Relaxed structures from a DFT study of Y on Ga's site at the threading edge (a-type) dislocation in GaN (P63mc)

They can include metastable forms and reference structures, such as a clean host or a free molecule. Learned potentials proposed many of the starting structures, and made any amorphous part.

The defect in the dipole's cell (Ga339N340Y), relaxed in r2SCAN:
680
Lattice="27.1054 0 -0.0001 1.511 27.6512 -0.0001 0 0 10.3674" pbc="T T T"
Ga 22.861 1.602 -0.001
Ga 12.815 1.768 -0.001
Ga 26.251 1.753 0
Ga 2.558 1.932 -0.001
Ga 9.425 1.945 -0.001
Ga 4.124 4.733 0
Ga 7.865 4.752 0
Ga 17.958 9.769 0.003
Ga 21.074 9.756 0
Ga 24.181 9.813 0.003
Ga 11.892 10.13 -0.001
Ga 10.523 13.126 -0.001
Y 21.034 15.229 0.021
Ga 15.039 15.673 0.004
Ga 27.019 15.777 0.004
Ga 12.063 15.868 0.003
Ga 2.912 15.979 0.003
Ga 9.042 16.018 0.003
Ga 5.973 16.059 0.002
Ga 16.728 18.42 0.005
Ga 25.335 18.482 0.006
Ga 13.697 18.612 0.004
Ga 1.276 18.69 0.004
Ga 4.38 18.8 0.003
Ga 7.507 18.819 0.003
Ga 10.622 18.751 0.004
Ga 18.842 21.148 0.009
Ga 23.218 21.17 0.007
Ga 15.575 21.291 0
Ga 26.5 21.338 0
Ga 2.655 21.492 0
Ga 9.118 21.544 0.001
Ga 12.339 21.451 0
Ga 5.892 21.56 0.001
Ga 21.031 23.712 0.007
Ga 17.521 23.911 0.006
Ga 24.55 23.929 0.006
Ga 14.142 24.079 0.001
Ga 27.949 24.103 0.001
Ga 4.198 24.244 0
Ga 10.808 24.228 0
Ga 7.507 24.285 0
Ga 19.343 26.498 0
Ga 22.72 26.499 0
Ga 15.936 26.666 0.002
Ga 26.143 26.67 0.002
Ga 2.444 26.842 0.001
Ga 12.552 26.838 0.001
Ga 5.836 26.992 -0.001
Ga 9.175 26.991 -0.001
N 17.974 9.803 1.947
N 21.078 9.771 1.943
N 24.173 9.846 1.945
N 14.904 9.953 1.946
N 11.876 10.146 1.945
N 27.212 10.051 1.941
N 3.036 10.377 1.923
N 8.942 10.42 1.924
N 5.988 10.651 1.9
N 19.523 12.561 1.937
N 22.576 12.583 1.936
N 16.501 12.703 1.936
N 25.584 12.773 1.934
N 13.507 12.918 1.944
N 1.437 13.069 1.936
N 10.531 13.138 1.938
N 4.439 13.296 1.929
N 7.526 13.316 1.93
N 18.05 15.423 1.928
N 24.019 15.467 1.927
N 15.075 15.69 1.946
N 26.981 15.788 1.943
N 12.082 15.884 1.944
N 2.891 15.994 1.941
N 9.056 16.035 1.942
N 5.971 16.073 1.941
N 19.578 18.117 1.914
N 22.482 18.135 1.914
N 16.691 18.444 1.941
N 25.367 18.502 1.94
N 13.683 18.625 1.946
N 1.287 18.7 1.945
N 4.384 18.805 1.946
N 7.51 18.824 1.947
N 10.622 18.761 1.947
N 18.584 21.167 1.936
N 23.47 21.188 1.936
N 19.52 1.53 1.964
N 16.19 1.587 1.965
N 22.859 1.573 1.965
N 12.814 1.746 1.964
N 26.253 1.725 1.964
N 2.562 1.908 1.967
N 9.42 1.925 1.967
N 5.995 2.086 1.974
N 17.879 4.274 1.959
N 21.165 4.259 1.959
N 24.474 4.33 1.96
N 14.582 4.368 1.961
N 0.734 4.491 1.963
N 11.239 4.535 1.964
N 4.17 4.706 1.971
N 7.817 4.726 1.972
N 19.523 7.002 1.953
N 22.734 7.023 1.953
N 16.319 7.067 1.954
N 25.959 7.136 1.954
N 13.118 7.211 1.955
N 2.095 7.359 1.951
N 9.89 7.413 1.953
N 5.212 7.796 1.951
N 6.78 7.807 1.951
N 15.491 21.303 1.951
N 26.58 21.345 1.95
N 12.315 21.45 1.953
N 2.679 21.486 1.953
N 9.114 21.539 1.954
N 5.899 21.553 1.954
N 21.031 23.645 1.983
N 17.509 23.892 1.971
N 24.561 23.907 1.97
N 14.135 24.064 1.962
N 27.957 24.083 1.962
N 4.199 24.224 1.961
N 10.808 24.212 1.961
N 7.507 24.269 1.961
N 19.349 26.464 1.971
N 22.715 26.463 1.971
N 15.937 26.64 1.966
N 26.144 26.639 1.966
N 2.445 26.814 1.964
N 12.552 26.815 1.964
N 5.832 26.967 1.966
N 9.179 26.968 1.966
N 21.037 15.296 2.182
Ga 19.915 19.95 2.496
Ga 22.142 19.966 2.495
Ga 17.848 0.675 2.591
Ga 21.193 0.674 2.591
Ga 14.468 0.829 2.593
Ga 24.588 0.825 2.593
Ga 0.891 1 2.594
Ga 11.082 1.004 2.594
Ga 4.309 1.17 2.591
Ga 7.68 1.172 2.591
Ga 16.214 3.436 2.591
Ga 19.519 3.378 2.591
Ga 22.832 3.42 2.591
Ga 12.877 3.587 2.592
Ga 26.189 3.563 2.592
Ga 2.486 3.749 2.596
Ga 9.497 3.768 2.596
Ga 5.996 3.966 2.597
Ga 17.906 6.117 2.592
Ga 21.135 6.101 2.592
Ga 14.681 6.213 2.591
Ga 24.376 6.171 2.591
Ga 0.533 6.328 2.59
Ga 11.446 6.377 2.59
Ga 3.821 6.53 2.591
Ga 8.174 6.553 2.593
Ga 19.519 8.84 2.594
Ga 16.396 8.908 2.595
Ga 22.65 8.86 2.594
Ga 25.763 8.973 2.596
Ga 13.321 9.056 2.594
Ga 1.703 9.185 2.595
Ga 10.29 9.246 2.596
Ga 4.611 9.553 2.589
Ga 7.378 9.57 2.589
Ga 17.972 11.638 2.589
Ga 21.057 11.602 2.585
Ga 24.138 11.68 2.589
Ga 14.942 11.797 2.592
Ga 27.154 11.895 2.59
Ga 11.944 11.998 2.592
Ga 3.009 12.198 2.591
Ga 8.972 12.241 2.592
Ga 5.988 12.407 2.591
Ga 16.49 14.537 2.585
Ga 25.591 14.606 2.584
Ga 13.517 14.766 2.593
Ga 1.444 14.9 2.593
Ga 10.526 14.97 2.593
Ga 4.45 15.099 2.595
Ga 7.507 15.121 2.594
Ga 21.037 17.123 2.649
Ga 18.059 17.249 2.578
Ga 24.013 17.291 2.578
Ga 15.128 17.536 2.594
Ga 26.94 17.623 2.595
Ga 12.113 17.721 2.593
Ga 2.863 17.816 2.594
Ga 5.953 17.893 2.594
Ga 9.052 17.858 2.594
Ga 16.982 20.267 2.591
Ga 25.083 20.317 2.591
Ga 13.858 20.456 2.588
Ga 28.223 20.522 2.589
Ga 4.308 20.631 2.59
Ga 10.691 20.59 2.59
Ga 7.504 20.653 2.591
Ga 19.157 22.924 2.598
Ga 22.908 22.942 2.597
Ga 15.761 23.123 2.587
Ga 26.318 23.16 2.587
Ga 2.563 23.314 2.589
Ga 12.433 23.281 2.589
Ga 5.865 23.386 2.59
Ga 9.144 23.373 2.59
Ga 21.031 25.55 2.59
Ga 17.596 25.725 2.593
Ga 24.475 25.737 2.593
Ga 14.204 25.898 2.592
Ga 27.887 25.914 2.592
Ga 4.169 26.063 2.591
Ga 7.506 26.111 2.591
Ga 10.836 26.052 2.591
Ga 19.485 14.362 2.665
Ga 22.601 14.384 2.664
N 17.91 6.122 4.544
N 21.128 6.109 4.544
N 14.705 6.213 4.544
N 24.351 6.177 4.543
N 0.452 6.319 4.54
N 11.531 6.363 4.541
N 3.564 6.489 4.52
N 8.437 6.509 4.521
N 19.515 8.835 4.538
N 16.397 8.898 4.537
N 22.645 8.855 4.537
N 13.338 9.04 4.536
N 25.748 8.961 4.534
N 1.665 9.165 4.53
N 10.332 9.223 4.532
N 4.54 9.538 4.501
N 7.453 9.555 4.501
N 17.96 11.62 4.527
N 21.057 11.583 4.522
N 24.149 11.662 4.526
N 14.936 11.781 4.534
N 27.16 11.88 4.532
N 11.94 11.977 4.535
N 3.006 12.192 4.522
N 8.978 12.235 4.524
N 5.99 12.371 4.511
N 16.484 14.526 4.524
N 25.6 14.597 4.523
N 13.51 14.746 4.536
N 1.452 14.889 4.531
N 10.519 14.958 4.534
N 4.456 15.083 4.528
N 7.5 15.104 4.529
N 18.083 17.25 4.508
N 23.993 17.294 4.508
N 15.146 17.52 4.539
N 26.924 17.613 4.536
N 12.118 17.71 4.54
N 2.858 17.808 4.537
N 9.049 17.85 4.538
N 5.949 17.887 4.537
N 20.246 19.875 4.542
N 21.815 19.886 4.541
N 17.134 20.254 4.548
N 24.934 20.308 4.547
N 13.905 20.453 4.549
N 28.178 20.523 4.547
N 4.294 20.636 4.546
N 10.703 20.591 4.547
N 7.502 20.657 4.546
N 17.845 0.699 4.559
N 21.196 0.7 4.558
N 14.468 0.852 4.556
N 24.587 0.854 4.556
N 0.889 1.029 4.557
N 11.083 1.027 4.558
N 4.314 1.203 4.562
N 7.675 1.203 4.562
N 19.518 3.395 4.552
N 22.83 3.44 4.552
N 16.215 3.453 4.552
N 12.885 3.602 4.553
N 26.18 3.583 4.552
N 2.473 3.764 4.56
N 9.511 3.779 4.56
N 5.996 4.025 4.573
N 19.48 14.335 4.587
N 22.609 14.357 4.587
N 21.039 17.037 4.562
N 19.206 22.949 4.568
N 22.86 22.969 4.567
N 15.782 23.132 4.557
N 26.298 23.174 4.556
N 2.555 23.332 4.553
N 12.439 23.294 4.553
N 5.862 23.401 4.551
N 9.145 23.387 4.552
N 21.031 25.584 4.567
N 17.601 25.745 4.56
N 24.469 25.761 4.56
N 14.206 25.92 4.557
N 27.884 25.941 4.556
N 4.171 26.091 4.557
N 7.506 26.133 4.555
N 10.833 26.077 4.557
Ga 4.885 7.714 5.085
Ga 7.111 7.73 5.086
Ga 16.186 1.612 5.183
Ga 19.52 1.553 5.182
Ga 22.861 1.602 5.183
Ga 12.816 1.769 5.183
Ga 26.25 1.753 5.183
Ga 2.557 1.933 5.183
Ga 9.425 1.946 5.183
Ga 5.996 2.12 5.18
Ga 17.88 4.289 5.181
Ga 21.162 4.276 5.181
Ga 24.468 4.349 5.18
Ga 14.588 4.383 5.179
Ga 0.714 4.506 5.177
Ga 11.26 4.545 5.177
Ga 4.123 4.734 5.184
Ga 7.866 4.752 5.184
Ga 19.521 7.006 5.181
Ga 22.721 7.028 5.181
Ga 16.33 7.069 5.18
Ga 25.914 7.139 5.178
Ga 13.164 7.209 5.178
Ga 1.948 7.351 5.178
Ga 10.041 7.401 5.179
Ga 17.969 9.796 5.182
Ga 21.074 9.763 5.183
Ga 24.17 9.84 5.183
Ga 14.908 9.943 5.183
Ga 27.197 10.043 5.183
Ga 11.894 10.131 5.183
Ga 3.014 10.375 5.178
Ga 8.968 10.417 5.178
Ga 5.99 10.575 5.167
Ga 19.515 12.515 5.189
Ga 22.584 12.537 5.19
Ga 16.495 12.693 5.183
Ga 25.589 12.765 5.182
Ga 13.499 12.897 5.183
Ga 1.446 13.058 5.182
Ga 10.526 13.126 5.183
Ga 4.453 13.267 5.182
Ga 7.514 13.288 5.183
Ga 21.038 15.256 5.2
Ga 18.032 15.435 5.189
Ga 24.039 15.479 5.19
Ga 15.071 15.666 5.183
Ga 26.988 15.77 5.182
Ga 12.076 15.866 5.186
Ga 2.9 15.977 5.186
Ga 9.045 16.017 5.186
Ga 5.97 16.058 5.185
Ga 19.634 18.12 5.189
Ga 22.43 18.138 5.189
Ga 16.733 18.419 5.189
Ga 25.329 18.481 5.189
Ga 13.7 18.609 5.188
Ga 1.272 18.687 5.188
Ga 10.623 18.75 5.187
Ga 4.378 18.799 5.187
Ga 7.507 18.818 5.187
Ga 18.85 21.123 5.188
Ga 23.21 21.145 5.187
Ga 15.576 21.29 5.185
Ga 26.499 21.337 5.184
Ga 12.34 21.449 5.184
Ga 2.654 21.491 5.184
Ga 9.118 21.543 5.184
Ga 5.892 21.559 5.184
Ga 21.031 23.706 5.192
Ga 17.524 23.903 5.19
Ga 24.547 23.921 5.19
Ga 14.143 24.078 5.185
Ga 27.949 24.103 5.185
Ga 4.197 24.244 5.184
Ga 10.808 24.227 5.184
Ga 7.506 24.285 5.184
Ga 19.344 26.496 5.184
Ga 22.72 26.498 5.184
Ga 15.938 26.664 5.186
Ga 26.142 26.668 5.186
Ga 2.444 26.842 5.185
Ga 12.552 26.838 5.184
Ga 5.835 26.993 5.183
Ga 9.176 26.991 5.183
N 19.52 1.53 7.147
N 16.189 1.587 7.148
N 22.859 1.573 7.148
N 12.814 1.746 7.148
N 26.254 1.725 7.147
N 17.879 4.273 7.142
N 21.165 4.258 7.142
N 24.475 4.33 7.143
N 14.582 4.367 7.144
N 0.734 4.491 7.146
N 11.239 4.535 7.147
N 19.522 6.999 7.136
N 22.735 7.02 7.136
N 16.318 7.065 7.136
N 25.96 7.135 7.136
N 13.117 7.211 7.138
N 2.095 7.359 7.135
N 9.89 7.413 7.136
N 5.212 7.796 7.134
N 6.78 7.807 7.135
N 17.971 9.8 7.126
N 21.078 9.764 7.129
N 24.176 9.843 7.125
N 14.904 9.952 7.13
N 11.876 10.146 7.128
N 27.213 10.051 7.125
N 3.036 10.376 7.107
N 8.942 10.42 7.107
N 5.988 10.651 7.083
N 19.523 12.521 7.111
N 22.576 12.544 7.111
N 16.503 12.705 7.126
N 25.581 12.775 7.123
N 13.506 12.917 7.128
N 1.438 13.069 7.12
N 10.531 13.138 7.122
N 4.439 13.295 7.113
N 7.526 13.316 7.114
N 18.023 15.445 7.111
N 24.046 15.488 7.111
N 15.071 15.688 7.125
N 26.986 15.786 7.122
N 12.08 15.884 7.127
N 2.893 15.995 7.123
N 9.055 16.035 7.124
N 5.972 16.073 7.123
N 19.553 18.139 7.092
N 22.508 18.157 7.091
N 16.687 18.445 7.128
N 25.37 18.503 7.126
N 13.681 18.626 7.13
N 1.29 18.7 7.128
N 4.385 18.805 7.13
N 7.51 18.825 7.13
N 10.621 18.761 7.13
N 18.585 21.169 7.116
N 23.468 21.19 7.115
N 15.491 21.304 7.135
N 26.581 21.346 7.134
N 2.679 21.486 7.136
N 9.114 21.539 7.137
N 12.315 21.45 7.137
N 5.899 21.553 7.137
N 14.135 24.064 7.146
N 27.957 24.084 7.145
N 4.199 24.224 7.144
N 10.808 24.212 7.145
N 7.507 24.269 7.144
N 15.936 26.64 7.15
N 26.144 26.639 7.149
N 2.445 26.814 7.148
N 12.552 26.815 7.148
N 5.832 26.967 7.15
N 2.562 1.908 7.15
N 9.42 1.925 7.151
N 5.995 2.086 7.157
N 4.17 4.706 7.155
N 7.817 4.726 7.156
N 21.036 15.287 7.151
N 21.031 23.646 7.168
N 17.508 23.893 7.154
N 24.562 23.908 7.153
N 19.348 26.464 7.155
N 22.715 26.463 7.154
N 9.179 26.968 7.15
Ga 19.468 14.345 7.727
Ga 22.618 14.368 7.728
Ga 21.037 17.13 7.717
Ga 19.915 19.956 7.688
Ga 22.142 19.973 7.686
Ga 17.848 0.675 7.775
Ga 21.193 0.674 7.775
Ga 14.468 0.829 7.776
Ga 24.588 0.825 7.776
Ga 0.891 1 7.777
Ga 11.082 1.004 7.777
Ga 4.309 1.17 7.775
Ga 7.68 1.172 7.774
Ga 16.214 3.436 7.775
Ga 19.519 3.378 7.775
Ga 22.832 3.42 7.775
Ga 12.877 3.587 7.775
Ga 26.189 3.563 7.775
Ga 2.486 3.749 7.78
Ga 9.496 3.768 7.78
Ga 5.996 3.966 7.78
Ga 17.905 6.116 7.775
Ga 21.135 6.1 7.774
Ga 14.68 6.212 7.774
Ga 24.377 6.17 7.774
Ga 0.534 6.327 7.773
Ga 11.446 6.377 7.774
Ga 3.821 6.53 7.775
Ga 8.174 6.553 7.776
Ga 19.516 8.837 7.775
Ga 16.395 8.906 7.777
Ga 22.653 8.857 7.776
Ga 25.764 8.97 7.777
Ga 13.32 9.056 7.778
Ga 1.703 9.185 7.779
Ga 10.29 9.246 7.78
Ga 4.612 9.553 7.773
Ga 7.378 9.57 7.772
Ga 17.969 11.63 7.78
Ga 21.057 11.592 7.78
Ga 24.141 11.673 7.779
Ga 14.941 11.797 7.776
Ga 27.155 11.894 7.774
Ga 11.943 11.997 7.776
Ga 3.01 12.197 7.775
Ga 8.972 12.241 7.775
Ga 5.989 12.407 7.775
Ga 16.483 14.54 7.778
Ga 25.598 14.609 7.777
Ga 13.514 14.766 7.775
Ga 1.448 14.9 7.775
Ga 10.524 14.97 7.776
Ga 4.451 15.1 7.777
Ga 7.507 15.121 7.777
Ga 18.055 17.255 7.779
Ga 24.017 17.298 7.779
Ga 15.125 17.533 7.774
Ga 26.943 17.621 7.775
Ga 12.112 17.721 7.776
Ga 2.865 17.816 7.777
Ga 5.953 17.893 7.777
Ga 9.051 17.858 7.777
Ga 16.983 20.268 7.772
Ga 25.081 20.318 7.772
Ga 13.858 20.456 7.771
Ga 28.223 20.522 7.772
Ga 4.308 20.632 7.773
Ga 10.691 20.59 7.773
Ga 7.504 20.653 7.774
Ga 19.155 22.926 7.779
Ga 22.909 22.945 7.778
Ga 15.761 23.124 7.77
Ga 26.319 23.161 7.771
Ga 2.563 23.314 7.772
Ga 12.433 23.281 7.772
Ga 5.865 23.386 7.773
Ga 9.144 23.373 7.773
Ga 21.031 25.551 7.774
Ga 17.595 25.726 7.776
Ga 24.475 25.738 7.776
Ga 14.203 25.898 7.775
Ga 27.887 25.914 7.775
Ga 4.169 26.063 7.775
Ga 7.506 26.111 7.774
Ga 10.836 26.053 7.774
N 19.294 14.226 9.617
N 22.791 14.254 9.619
N 21.04 17.192 9.602
N 17.844 0.7 9.742
N 21.196 0.701 9.742
N 14.467 0.854 9.74
N 24.588 0.855 9.739
N 0.889 1.029 9.741
N 11.082 1.027 9.741
N 4.315 1.203 9.745
N 7.675 1.203 9.745
N 19.518 3.394 9.736
N 22.83 3.439 9.735
N 16.214 3.452 9.736
N 12.883 3.6 9.736
N 26.181 3.582 9.736
N 2.474 3.762 9.743
N 9.51 3.779 9.744
N 17.909 6.119 9.728
N 21.128 6.105 9.728
N 14.702 6.208 9.727
N 24.352 6.174 9.727
N 0.456 6.315 9.723
N 11.53 6.362 9.724
N 3.565 6.487 9.704
N 8.436 6.509 9.705
N 19.514 8.829 9.721
N 22.646 8.848 9.72
N 16.387 8.883 9.72
N 25.758 8.947 9.717
N 13.334 9.037 9.72
N 1.668 9.162 9.714
N 10.33 9.222 9.716
N 4.541 9.537 9.684
N 7.453 9.554 9.685
N 17.929 11.576 9.716
N 21.056 11.585 9.723
N 24.179 11.62 9.715
N 14.923 11.775 9.717
N 27.172 11.874 9.714
N 11.935 11.976 9.719
N 3.01 12.191 9.706
N 8.976 12.234 9.707
N 5.991 12.37 9.695
N 16.424 14.524 9.715
N 25.657 14.595 9.714
N 13.488 14.746 9.719
N 1.473 14.89 9.713
N 10.511 14.958 9.716
N 4.464 15.083 9.711
N 7.5 15.104 9.712
N 18.085 17.245 9.712
N 23.992 17.29 9.711
N 15.141 17.522 9.721
N 26.93 17.616 9.718
N 12.115 17.711 9.724
N 2.861 17.81 9.721
N 5.95 17.888 9.721
N 9.048 17.85 9.722
N 20.247 19.93 9.738
N 21.814 19.942 9.737
N 17.136 20.256 9.731
N 24.933 20.311 9.73
N 13.904 20.455 9.732
N 28.179 20.525 9.731
N 4.294 20.637 9.729
N 10.703 20.592 9.73
N 7.502 20.657 9.729
N 19.201 22.967 9.75
N 22.866 22.986 9.749
N 15.782 23.134 9.741
N 26.299 23.175 9.74
N 2.556 23.333 9.736
N 12.438 23.295 9.737
N 5.863 23.402 9.735
N 9.144 23.387 9.735
N 17.599 25.751 9.743
N 24.471 25.767 9.743
N 14.205 25.92 9.74
N 27.885 25.942 9.74
N 4.171 26.091 9.74
N 7.506 26.133 9.739
N 10.832 26.077 9.74
N 5.996 4.025 9.756
N 21.031 25.589 9.75
Ga 4.886 7.713 10.269
Ga 7.111 7.729 10.27
Ga 16.186 1.612 10.366
Ga 19.52 1.553 10.366
Ga 5.996 2.12 10.364
Ga 17.879 4.287 10.365
Ga 21.162 4.274 10.365
Ga 24.468 4.347 10.363
Ga 14.586 4.38 10.363
Ga 0.716 4.503 10.361
Ga 11.259 4.544 10.361
Ga 19.521 7.001 10.365
Ga 22.721 7.023 10.364
Ga 16.325 7.06 10.364
Ga 25.919 7.13 10.363
Ga 13.162 7.207 10.362
Ga 1.95 7.349 10.362
Ga 10.04 7.401 10.363
Ga 14.905 9.938 10.366
Ga 27.2 10.039 10.365
Ga 3.015 10.375 10.361
Ga 8.967 10.416 10.362
Ga 5.991 10.575 10.35
Ga 19.473 12.485 10.361
Ga 22.625 12.509 10.361
Ga 16.483 12.685 10.361
Ga 25.601 12.758 10.36
Ga 13.493 12.897 10.366
Ga 1.451 13.059 10.364
Ga 4.455 13.267 10.365
Ga 7.514 13.288 10.366
Ga 17.984 15.406 10.355
Ga 24.086 15.453 10.356
Ga 19.637 18.162 10.36
Ga 22.429 18.18 10.36
